Simulation summary

| Crystal | Symmetry | Case | lab value | Functional | Remark | Formation energy from the elements [eV/atom] |
|---|---|---|---|---|---|---|
| LiO (lithium peroxide) | Pnma, orthorhombic | - | Li2O2 (P63/mmc): formation enthalpy = -633 kJ/mol (298 K) | MACE-MPA-0 (machine-learned potential) | - | -1.51 |
| Al3GaAsPSb2 | Cm, monoclinic | - | - | MS2 | doubtful: it includes the strain energy of another functional's geometry | -0.36 |
| IrAsTe | P21/c | - | - | LDA | doubtful: it includes the strain energy of another functional's geometry | -0.44 |
| CoAuF6 | P-1, triclinic | isolated sheet, 1 layer | - | rVV10 | - | -1.41 |
| Ga2CuPtCa | P4/nmm, tetragonal | - | - | r2SCAN+SOC | doubtful: it includes the strain energy of another functional's geometry | -0.65 |
| Cu2PdHf2 | P4/mbm, tetragonal | - | - | r2SCAN+SOC | doubtful: it includes the strain energy of another functional's geometry | -0.33 |
| AlCu2BSe4 | I-4, tetragonal | - | - | PET-MAD-S 1.6 (machine-learned potential) | - | -0.47 |
| Cu2BaP4 | Fddd, orthorhombic | - | - | MACE-MPA-0 (machine-learned potential) | - | -0.29 |
| SrBa3S2H4 | Cm, monoclinic | - | - | PET-MAD-S 1.6 (machine-learned potential) | - | -1.36 |
| Ni6Y2B | Fm-3m, cubic | - | - | r2SCAN+rVV10 | - | -0.36 |
| Ca6VSO7 | F-43m | - | - | PBEsol | - | -2.66 |
| Li6S2Se | I4/mmm, tetragonal | - | - | r2SCAN | doubtful: it includes the strain energy of another functional's geometry | -1.51 |
| Lu2CAt2 | P-3m1, trigonal | isolated sheet, 1 layer | - | rev-vdW-DF2 | doubtful: it includes the strain energy of another functional's geometry | -0.91 |
| TaTi | Cmmm, orthorhombic | - | - | r2SCAN | - | 0.09 |
| Y3PTe2 | P-3m1 | - | - | PBEsol | - | -1.54 |
| AuKTe2 | P4/mbm, tetragonal | - | - | PET-OMAD-S (machine-learned potential) | - | -0.45 |
| LaPd2SbP | P4/nmm | - | - | r2SCAN+SOC | - | -1.04 |
| Cu2Co5 | Immm, orthorhombic | - | - | AM05 | doubtful: it includes the strain energy of another functional's geometry | 0.12 |
| In8Se7S | R3m, rhombohedral | - | - | rev-vdW-DF2 | - | -0.49 |
| NbTi5HfN7 | Imm2, orthorhombic | - | - | WC | doubtful: it includes the strain energy of another functional's geometry | -2.04 |
| Co2Cu2Lu2AsP3 | C2, monoclinic | - | - | r2SCAN | - | -0.71 |
| MgLi2SiSeS3 | Cm | - | - | PET-OMat-S (machine-learned potential) | - | -1.12 |
| In3Au2SbP4 | Cm | - | - | PBEsol | - | 0.05 |
| Cu2TeCl6 | R-3, rhombohedral | isolated sheet, 1 layer | - | LDA | doubtful: it includes the strain energy of another functional's geometry | -0.63 |